Simulation summary

We ran transition-state theory on optB88-vdW//r2SCAN+rVV10 (no better than guessing on published processes) on the initial uptake of (1,3-cyclohexadiene)(p-cymene)ruthenium after the inhibitor (dimethylamino)trimethylsilane (100 Pa; a layer with a one-molecule gap in each cell wherever it stays) on clean Ru(0001) vs. amorphous SiO2 with 4.1 OH/nm² (10 Pa precursor partial pressure) (remark: r2SCAN+rVV10 missed its lab check on sticking probabilities; first steps on ideal surfaces, not a film's selectivity; one patch of a glass that a learned potential made; the limits are for a further step that takes 1 s or no time; the slab has a lower form; this approach missed its lab check on selectivity; uptake on Ru(0001) may be too high; uptake on SiO2 is rough) and found that its lower limit of log10 of the uptake rate on Ru(0001) over that on SiO2 (150 °C) is 8.3, its lower limit of log10 of the uptake rate on Ru(0001) over that on SiO2 (250 °C) is 4.7, its upper limit of log10 of the uptake rate on Ru(0001) over that on SiO2 (150 °C) is 16.9 and its upper limit of log10 of the uptake rate on Ru(0001) over that on SiO2 (250 °C) is 17.5.